First-principles data

## aluminum nitride (AlN), boron-zirconium pair (B$_\text{Al}$–Zr$_\text{Al}$), charge -1, spin 1, about Cs symmetry, nucleus: Al with 4 N at 1.87 to 1.90 Å, 5.39 Å from the atom with the most spin, mean of 2 alike
HSE06 results
remark: sensitive to the k-mesh; the isotropic part lacks core polarization
smallest-magnitude principal value of the ²⁷Al hyperfine tensor: 8.31 MHz
intermediate-magnitude principal value of the ²⁷Al hyperfine tensor: 8.57 MHz
largest-magnitude principal component of A(²⁷Al): 10.3 MHz

## α-Al2O3 (space group R-3c), Ca on Al's site next to Hf on Al's site, charge -1, spin 1/2, about C3 symmetry, nucleus: Al with 6 O at 1.84 to 2.01 Å, 3.52 Å from the atom with the most spin, mean of 3 alike
HSE06 results
remark: the isotropic part lacks core polarization
smallest-magnitude principal value of the ²⁷Al hyperfine tensor: 1.96 MHz
intermediate-magnitude principal value of the ²⁷Al hyperfine tensor: 2.15 MHz
largest-magnitude principal component of A(²⁷Al): 3.79 MHz